First-principles data

When In2Ni4Ti3ZrSb2 (C2) is calculated with r2SCAN+rVV10, the computed band gap E_g is 0.5 eV.
When a neutral missing tantalum atom in TaGe2 (P3112) (Ge-rich environment, 27 atoms per supercell) is calculated with DFT (PBEsol), the ΔE_f is 1.4 eV.
We ran DFT (PBEsol) on a Cu6Ni5Rh(001) slab (P2/m) (18.4 Å thick) and found that its E_vac − E_F is 5.1 eV.
We ran SevenNet-0 (machine-learned potential) on Ni8Ti (I4/mmm) and found that its Hill-averaged shear modulus G_H is 74.92 GPa, its Young's modulus (Voigt–Reuss–Hill average) is 200.0 GPa, its elastic stiffness coefficient c11 is 326.1 GPa, its elastic stiffness coefficient c12 is 103.5 GPa, its elastic stiffness coefficient c13 is 171.1 GPa and its elastic stiffness coefficient c33 is 270.4 GPa.
We ran SG4 on ZnCuRh2Sc4 (R-3m) and found that its computed band gap E_g is 0.0 eV.
When a nickel substitutional on scandium (site 1 of 2) in ScY3O6 (R-3) (site fraction 1/4) is calculated with DFT (r2SCAN) (remark: doubtful), the substitution energy is 7.9 eV.
We ran r2SCAN+rVV10 on NiMnIn2O6 (P21/c) and found that its cell volume per atom is 10 A^3/atom.
When a neutral missing platinum atom (next to 4 Pt and 8 Zn) in Zn6Pt5Rh (P2/m) (vs. pure elements, 24 atoms/cell) is calculated with PET-OMAD-S (machine-learned potential), the ΔE_f is 1.4 eV.
When an IrAgCs2Cl6(110) slab (Fm-3m) (10.7 Å thick) is calculated with optB88-vdW (remark: doubtful: it includes the strain energy of another functional's geometry), the surface energy per unit area is 0.4 J m-2.
We ran DFT (PBEsol) on a (100)-oriented slab of AlGaZn2Ca (~10 Å slab cut parallel to {100} of the tetragonal parent structure, with Sn occupying the outermost Al sites) and found that its computed band gap E_g is 0.0 eV.
We ran DFT (PBEsol) on a (100) film of TaCo2Ni (about 9 Å thick, with Ir for the outermost Co) and found that its nearest-neighbor distance averaged over all atoms is 2.496 Å, its thickness between the outermost atoms is 7.399 Å and its substituent–host nearest-neighbor distance in the film is 2.524 Å.
When a silicon substitutional on boron (site 3 of 5) in GaB5P6 (P1) (site fraction 1/10) is calculated with hybrid DFT (HSE06), the substitution energy is 1.8 eV.
When neutral interstitial lithium in AgNCO (R3m) (32-atom supercell) is calculated with DFT (r2SCAN), the max. displacement of host atoms is 3.372 Å.
We ran DFT (r2SCAN) on a neutral missing yttrium atom (site 1 of 2) in InSc3Y2N6 (Pm) (24-atom supercell) (remark: doubtful: the moment doesn't fit the electron count, so bands are partly filled on this k-mesh) and found that its total spin magnetic moment of the cell is 2.771 Bohr magnetons and its largest local magnetic moment (spin contribution) is 0.471 Bohr magnetons.
When an arsenic substitutional on tellurium (site 6 of 7) in VMo3SeTe7 (P3m1) (site fraction 1/21) is calculated with DFT (r2SCAN) (remark: doubtful: it includes the strain energy of another functional's geometry), the substitution energy is 0.8 eV.
When a neutral silver-on-tellurium antisite defect in Ag2Rb2SeTe (P-6m2) (24-atom supercell) is calculated with DFT (r2SCAN) (remark: doubtful), the total spin magnetic moment of the cell is 0.333 Bohr magnetons and the largest local magnetic moment (spin contribution) is 0.026 Bohr magnetons.